Relaxed structures from a DFT study of a Ga vacancy near the interface of HfO2 on GaN(0001)

They can include metastable forms and reference structures, such as a clean host or a free molecule. Learned potentials proposed many of the starting structures, and made any amorphous part.

A periodic cell (Ga149H8Hf72N150O146, charge -2, net moment 1 μB), relaxed in HSE06:
525
Lattice="11.037 11.47 0 -11.92 11.47 0 0.3635 -0.1144 23.3649" pbc="T T T"
N -2.534 2.596 0.075
N 2.579 3.969 0.068
N -0.523 4.714 0.095
N -6.591 6.391 0.127
N 4.878 6.376 0.086
N 1.824 7.021 0.136
N -1.241 7.865 0.071
N -10.489 10.254 0.124
N 1.001 10.263 0.088
N -5.2 11.891 0.089
N 6.277 11.898 0.082
N -2.971 14.069 0.081
N -6.139 14.837 0.073
N 5.334 14.856 0.079
N 2.124 15.452 0.119
N -1.672 19.341 0.101
N 0.57 1.592 0.187
N -4.478 8.637 0.213
N 6.994 8.63 0.214
N -7.314 9.347 0.222
N 4.16 9.355 0.179
N 0.133 13.067 0.188
N -0.947 16.194 0.154
N 1.395 18.496 0.165
N -3.477 5.639 0.275
N -2.141 10.922 0.336
N 9.326 10.924 0.34
N -3.917 17.105 0.275
N -8.255 12.449 0.369
N 3.225 12.455 0.366
Ga 0.563 8.42 0.64
Ga 4.366 4.568 0.728
Ga -2.654 9.071 0.734
Ga 3.931 16.043 0.726
Ga 0.107 19.902 0.713
Ga -3.11 20.544 0.739
Ga -0.749 2.921 0.837
Ga -3.929 3.787 0.781
Ga 1.255 5.245 0.838
Ga -1.638 6.098 0.821
Ga -8.685 10.601 0.775
Ga 2.803 10.595 0.769
Ga -3.433 12.311 0.79
Ga 8.04 12.315 0.796
Ga -1.19 14.381 0.821
Ga -4.376 15.256 0.784
Ga 0.813 16.731 0.812
Ga -2.094 17.578 0.832
Ga -5.638 10.08 0.851
Ga 5.831 10.075 0.857
Ga -6.532 13.095 0.88
Ga 4.951 13.099 0.873
Ga -9.675 13.684 0.914
Ga 1.807 13.672 0.907
Ga 3.114 19.083 0.906
Ga -4.845 6.86 0.953
Ga 6.609 6.855 0.965
Ga 3.526 7.594 0.97
Ga -11.818 11.395 0.998
Ga -0.323 11.385 0.989
N 0.331 8.576 2.59
N 4.448 4.572 2.711
N 1.304 5.166 2.686
N -2.599 9.128 2.732
N 4 16.048 2.724
N 0.071 19.862 2.716
N -3.038 20.603 2.733
N -0.834 2.98 2.791
N -3.91 3.813 2.755
N -1.71 6.089 2.771
N 3.706 7.681 2.792
N -5.652 9.975 2.803
N 5.845 10.004 2.798
N -8.745 10.658 2.765
N 2.743 10.679 2.756
N -3.444 12.226 2.756
N 8.025 12.233 2.757
N -6.534 13.007 2.809
N 4.939 13.02 2.805
N -9.636 13.707 2.839
N 1.83 13.732 2.84
N -1.242 14.472 2.792
N -4.342 15.277 2.756
N 0.916 16.787 2.772
N -2.135 17.567 2.785
N 3.137 19.09 2.83
N -4.816 6.854 2.855
N -0.364 11.42 2.887
N -5.234 18.309 2.859
N -0.816 22.884 2.892
Ga -2.581 2.531 3.416
Ga 2.662 4.112 3.384
Ga -0.355 4.806 3.404
Ga -3.453 5.581 3.429
Ga 4.837 6.363 3.424
Ga -1.267 7.853 3.408
Ga -4.348 8.664 3.417
Ga 7.114 8.658 3.404
Ga -7.42 9.418 3.411
Ga 4.061 9.388 3.405
Ga -10.498 10.143 3.427
Ga -2.158 10.904 3.413
Ga 9.306 10.913 3.413
Ga -5.204 11.745 3.431
Ga 6.274 11.747 3.432
Ga -8.31 12.449 3.41
Ga 3.176 12.448 3.411
Ga -3.019 14.002 3.411
Ga -6.136 14.816 3.393
Ga 5.355 14.808 3.397
Ga 2.256 15.531 3.409
Ga -0.836 16.27 3.416
Ga -3.9 17.055 3.43
Ga 4.448 17.804 3.435
Ga 1.353 18.576 3.404
Ga -1.7 19.363 3.386
Ga 0.509 1.765 3.455
Ga 1.024 10.154 3.452
Ga 0.065 13.221 3.466
N 0.498 1.761 5.402
N 2.708 4.061 5.359
N -0.394 4.811 5.378
N -3.466 5.593 5.384
N 4.919 6.351 5.381
N -1.269 7.885 5.361
N -4.348 8.649 5.374
N 7.134 8.649 5.369
N -7.43 9.403 5.369
N 4.058 9.42 5.372
N 0.956 10.168 5.389
N -2.151 10.925 5.37
N 9.326 10.926 5.37
N -5.214 11.708 5.375
N 6.265 11.715 5.377
N -8.313 12.454 5.364
N 3.163 12.462 5.364
N 0.057 13.234 5.407
N -3.019 13.996 5.377
N 8.455 13.996 5.382
N -6.114 14.78 5.352
N 5.364 14.782 5.354
N 2.266 15.536 5.369
N -0.826 16.287 5.381
N -3.9 17.059 5.386
N 4.47 17.824 5.381
N 1.372 18.581 5.37
N -1.702 19.354 5.359
N 0.514 21.627 5.384
N 1.81 7.125 5.572
Ga 2.279 2.282 5.968
Ga -0.814 3.049 6.026
Ga 4.464 4.583 5.98
Ga 1.387 5.371 5.966
Ga -1.684 6.099 6.011
Ga -4.794 6.869 6.008
Ga 6.669 6.868 5.998
Ga 3.549 7.622 5.96
Ga 0.518 8.36 6.012
Ga -2.581 9.146 6.023
Ga 8.887 9.149 6.017
Ga -5.668 9.921 6.002
Ga 5.806 9.919 5.998
Ga -8.755 10.677 5.997
Ga 2.731 10.664 6
Ga -0.379 11.433 5.998
Ga 11.095 11.442 5.99
Ga -3.454 12.206 6.013
Ga 8.022 12.209 6.015
Ga -6.548 12.986 5.966
Ga 4.933 12.981 5.971
Ga 1.837 13.736 5.982
Ga -1.261 14.511 6.033
Ga -4.349 15.276 5.993
Ga 7.137 15.275 5.997
Ga 4.036 16.042 5.994
Ga 0.936 16.801 6.009
Ga -2.141 17.575 6.011
Ga 3.141 19.098 6
Ga 0.052 19.853 6.017
N 2.281 2.262 7.924
N 4.489 4.57 7.936
N -8.761 10.674 7.947
N 11.095 11.452 7.949
N -6.535 12.964 7.911
N 4.942 12.967 7.914
N 1.838 13.741 7.93
N 4.046 16.042 7.938
N -0.814 3.042 8.009
N 1.37 5.305 7.998
N -1.707 6.103 7.981
N -4.804 6.874 7.972
N 6.685 6.873 7.969
N 3.608 7.637 7.983
N 0.458 8.408 8.009
N -2.595 9.158 7.984
N 8.894 9.156 7.98
N -5.678 9.912 7.953
N 5.81 9.918 7.955
N 2.717 10.68 7.952
N -0.387 11.461 7.954
N -3.454 12.194 7.969
N 8.025 12.194 7.972
N -1.251 14.519 8.01
N -4.334 15.269 7.95
N 7.141 15.27 7.953
N 0.939 16.803 7.979
N -2.141 17.573 7.978
N 3.137 19.096 7.965
N 0.045 19.852 7.978
Ga 2.723 4.049 8.535
Ga 1.82 7.12 8.524
Ga -8.303 12.472 8.53
Ga 3.177 12.468 8.536
Ga -6.117 14.748 8.528
Ga 5.366 14.744 8.534
Ga 2.286 15.517 8.544
Ga 0.533 1.753 8.584
Ga -0.382 4.845 8.633
Ga -3.474 5.596 8.584
Ga 4.905 6.359 8.585
Ga -4.355 8.662 8.633
Ga 7.124 8.661 8.627
Ga -7.436 9.41 8.594
Ga 4.048 9.405 8.592
Ga 0.938 10.184 8.567
Ga -2.125 10.927 8.635
Ga 9.353 10.928 8.632
Ga -5.231 11.688 8.582
Ga 6.25 11.686 8.583
Ga 0.09 13.221 8.592
Ga -3.031 13.976 8.58
Ga 8.451 13.975 8.58
Ga -0.827 16.318 8.637
Ga -3.918 17.066 8.58
Ga 4.465 17.825 8.593
Ga 1.377 18.592 8.605
Ga -1.726 19.353 8.641
Ga 0.498 21.655 8.559
Ga -1.286 7.884 8.65
N 2.766 4.032 10.482
N -3.505 5.586 10.537
N 0.935 10.204 10.506
N -5.222 11.67 10.53
N 6.257 11.673 10.532
N -8.278 12.476 10.459
N 3.2 12.48 10.462
N -6.103 14.721 10.459
N 5.371 14.724 10.462
N 2.32 15.507 10.482
N -3.939 17.057 10.535
N 0.494 21.667 10.496
N 0.564 1.763 10.566
N 4.884 6.351 10.563
N 1.796 7.118 10.569
N -1.3 7.88 10.615
N -4.367 8.676 10.588
N 7.115 8.677 10.586
N -7.45 9.416 10.551
N 4.032 9.423 10.557
N -2.102 10.936 10.603
N 9.378 10.935 10.6
N 0.122 13.236 10.569
N -3.029 13.953 10.555
N 8.447 13.952 10.556
N 4.435 17.825 10.561
N 1.356 18.587 10.59
N -1.732 19.35 10.602
N -0.384 4.855 10.657
N -0.817 16.327 10.651
Ga -4.373 15.255 11.05
Ga 2.368 2.269 11.118
Ga -0.806 3.028 11.066
Ga 4.524 4.527 11.109
Ga 1.467 5.287 11.101
Ga -4.813 6.892 11.143
Ga 6.664 6.893 11.139
Ga 0.473 8.443 11.098
Ga -8.773 10.72 11.08
Ga 2.706 10.718 11.082
Ga 1.927 13.736 11.122
Ga -1.248 14.498 11.068
Ga 7.106 15.253 11.051
Ga 4.082 15.997 11.115
Ga 1.025 16.749 11.13
Ga 0.026 19.92 11.117
Ga 3.558 7.653 11.164
Ga 11.137 11.45 11.245
Ga -3.48 12.139 11.162
Ga 7.999 12.138 11.163
Ga -6.527 12.961 11.157
Ga 4.952 12.96 11.16
Ga 3.123 19.126 11.188
Ga -1.78 6.119 11.3
Ga -2.602 9.159 11.341
Ga 8.877 9.16 11.334
Ga -5.708 9.939 11.265
Ga 5.77 9.939 11.263
Ga -0.341 11.448 11.25
Ga -2.219 17.593 11.297
O -0.889 2.779 12.917
O 2.053 5.264 12.931
H -2.643 9.263 12.896
H 8.857 9.251 12.89
O -8.974 11.023 12.865
O 2.498 11.03 12.867
O -1.326 14.26 12.918
O 7.069 15.144 12.923
O -4.402 15.155 12.923
O -7.121 15.69 12.94
O 4.354 15.696 12.942
O 1.616 16.739 12.942
O 2.499 2.391 13.018
O -5.075 6.892 12.986
O 6.413 6.896 12.986
O 0.632 8.627 12.984
O -6.56 12.741 12.96
O 4.915 12.746 12.962
O 2.058 13.86 13.018
O 0.193 20.096 12.99
O 0.332 0.078 13.118
O -2.23 6.235 13.077
O 3.39 7.863 13.065
O -5.831 9.92 13.127
O 5.648 9.922 13.128
O -0.113 11.552 13.123
O -3.616 12.084 13.087
O 7.861 12.073 13.09
O -2.649 17.715 13.075
O 2.953 19.333 13.074
Hf 1.534 7.043 13.871
Hf -3.106 13.941 13.899
Hf 8.37 13.932 13.897
Hf 1.096 18.517 13.889
Hf 0.692 1.927 13.977
Hf 0.252 13.399 13.978
Hf -5.045 5.096 14.085
Hf -5.496 16.571 14.079
Hf -6.339 8.037 14.184
Hf 5.135 8.039 14.169
Hf -8.006 12.296 14.169
Hf 3.469 12.296 14.168
Hf 3.328 4.337 14.317
Hf -10.25 10.2 14.335
Hf 1.224 10.195 14.328
Hf 2.899 15.811 14.334
O 4.698 6.035 14.602
Hf -4.603 11.088 14.614
Hf 6.876 11.077 14.62
O 4.265 17.503 14.614
O -0.041 5.989 14.683
O -0.476 17.461 14.687
O -2.489 4.089 15.049
Hf -2.048 6.184 15.01
O -4.671 9.012 14.991
O 6.809 9.004 14.986
Hf -2.485 17.657 15.012
O -10.047 12.273 15.139
O -2.918 15.566 15.054
O 1.479 3.411 15.19
O -8.397 10.46 15.172
O 3.072 10.462 15.171
O 1.425 12.28 15.151
O 1.044 14.885 15.186
O -1.022 1.825 15.354
O 2.411 5.905 15.408
O -1.458 13.301 15.357
O 1.98 17.38 15.414
O 1.454 8.278 15.461
O -6.352 11.857 15.545
O 5.123 11.855 15.545
O -4.178 13.18 15.498
O 7.299 13.172 15.503
O -7.951 14.003 15.451
O 3.527 13.999 15.456
O 1.018 19.757 15.468
O -4.046 6.28 15.56
O -4.481 17.76 15.561
O -0.155 10.158 15.794
O -5.89 15.559 15.768
O 5.578 15.554 15.773
O -0.591 21.628 15.8
O -2.942 10.741 15.868
O 8.535 10.726 15.869
O -7.193 8.381 16.108
O 4.286 8.387 16.096
O -1.8 7.942 16.223
O -2.234 19.407 16.24
Hf 0.696 4.949 16.323
Hf 0.26 16.415 16.322
Hf -3.641 8.882 16.669
Hf 7.829 8.859 16.669
Hf 10.274 11.643 16.671
Hf -1.193 11.653 16.674
Hf -5.907 13.698 16.693
Hf 5.573 13.69 16.697
Hf -2.1 3.135 16.896
O -1.496 5.258 16.86
Hf -7.29 10.387 16.864
Hf 4.186 10.388 16.858
Hf -2.539 14.615 16.902
O -1.921 16.738 16.864
Hf 2.977 7.13 16.976
Hf -9.399 13.691 17.049
Hf 2.081 13.687 17.046
Hf 2.54 18.589 17.001
O 6.224 10.166 17.145
Hf -0.007 8.583 17.171
O -5.255 10.17 17.153
Hf -0.434 20.051 17.184
O 4.653 5.854 17.29
O 4.214 17.33 17.316
O 2.424 4.353 17.362
Hf -4.801 5.458 17.414
O 1.999 15.816 17.35
Hf -5.249 16.932 17.409
O 0.846 1.192 17.537
O 0.729 6.599 17.488
O 0.325 18.067 17.473
O -0.091 3.586 17.589
O 0.41 12.665 17.559
O -4.373 14.932 17.573
O 7.101 14.919 17.57
O -0.528 15.053 17.586
O -8.36 12 17.705
O 3.109 11.993 17.712
O 2.052 8.901 17.848
O -4.566 7.503 17.886
O 6.877 7.504 17.89
O 1.626 20.368 17.862
O -2.115 12.911 18.029
O 9.364 12.907 18.028
O -7.481 14.318 18.093
O 3.982 14.295 18.108
O -0.862 10.199 18.181
O -1.31 21.667 18.181
O -5.8 12.402 18.345
O 5.676 12.388 18.347
O -3.294 9.587 18.676
O 8.176 9.566 18.678
Hf 3.826 4.755 18.797
O -3.072 5.802 18.823
O 4.408 9.842 18.848
Hf 3.386 16.202 18.808
O -3.496 17.316 18.814
Hf -1.106 5.625 18.863
O -7.065 9.85 18.858
Hf -1.541 17.123 18.864
O 3.073 6.733 19.026
O -1.029 7.653 19.101
O 2.624 18.182 19.069
O -1.343 19.134 19.108
Hf 0.06 2.252 19.186
Hf -5.112 10.582 19.18
Hf 6.364 10.56 19.177
Hf -0.393 13.737 19.194
O -6.05 16.344 19.247
O 5.425 16.314 19.245
O 2.153 2.691 19.298
O 1.672 14.23 19.329
O -1.387 3.721 19.631
Hf 3.904 12.621 19.618
Hf -7.582 12.664 19.607
O -1.84 15.21 19.626
Hf -3.592 7.595 19.713
Hf -8.625 8.908 19.725
Hf 2.846 8.892 19.708
Hf -4.096 19.064 19.741
Hf -1.838 10.485 19.949
Hf 9.64 10.467 19.947
O -0.076 0.55 20.295
O -0.516 12.034 20.303
O -5.051 8.921 20.444
O -9.173 10.666 20.386
O 2.338 10.679 20.367
O -3.565 11.648 20.44
O 7.919 11.625 20.435
O 6.396 8.919 20.464
O 1.401 5.094 20.73
O 5.278 11.537 20.738
O -6.21 11.557 20.738
O -6.365 13.996 20.684
O 5.116 13.973 20.696
O 1.35 7.866 20.849
O 0.93 16.592 20.803
O 3.921 4.705 20.944
O 0.933 19.359 20.889
O -1.404 5.895 21.049
O -2.444 8.738 20.977
O 3.469 16.165 20.959
O -2.878 20.172 20.951
O -7.468 7.909 21.13
O 3.988 7.888 21.108
O -1.845 17.375 21.059
O -4.597 6.463 21.18
O -0.324 9.863 21.234
Hf -5.779 15.907 21.173
Hf 5.724 15.872 21.157
O -5.043 17.928 21.19
O 0.21 2.832 21.272
Hf -0.645 7.827 21.285
O -8.962 12.934 21.314
O 2.512 12.946 21.309
O -0.262 14.321 21.287
O -3.988 14.9 21.274
O 7.495 14.88 21.271
Hf -1.065 19.3 21.297
O -0.79 21.338 21.272
Hf 2.155 3.334 21.448
Hf 1.685 14.808 21.449
Hf 2.638 6.425 21.477
Hf -4.831 12.832 21.508
Hf 6.666 12.809 21.504
Hf 2.214 17.903 21.47
Hf -10.488 11.412 21.626
Hf 1.009 11.399 21.608
Hf -1.457 3.914 21.682
Hf -1.934 15.403 21.67
Hf -5.698 8.026 22.081
Hf 5.726 8.029 22.125
H -3.212 5.753 22.649
H -1.671 10.801 22.693
H 9.8 10.804 22.697
H -7.945 12.437 22.718
H 3.537 12.443 22.715
H -3.664 17.235 22.653
